Simulation summary

Crystal & Space group & Case & Functional & Result \\
\hline
Ga$_4$PAs$_3$ & P-4m2, #115 & Si dopant on a P site, site fraction 1/4 & r²SCAN+D4 & substitution energy 1.8 eV \\
Rh6In3B2Sn2 & P-62m & neutral In-on-Rh antisite, 26-atom cell & HSE06 & density of states within about 0.4 eV of the Fermi level 0.227 states/eV per atom \\
HfZrTaS$_6$ & P312, #149 & neutral vacancy on the S sublattice, 27 atoms per supercell & HSE06+D3(BJ) & density of states within about 0.4 eV of the Fermi level 0.310 states/eV per atom \\
KCd$_4$As$_3$ & R-3m, #166 & neutral As antisite on the Cd site (4-fold site), 32 atoms per supercell & r2SCAN & mean outward shift of the defect site's first shell of neighbours -0.071 Å; largest shift of a host atom 0.204 Å \\